At the PBEsol level, NiSrO<sub>3</sub> in P6<sub>3</sub>mc shows a volume per atom of 11.9 Å^3/atom.
According to HSE06, Pt<sub>2</sub>Ge<sub>3</sub>Se<sub>5</sub> in R-3m has a volume per atom of 19.7 Å^3/atom.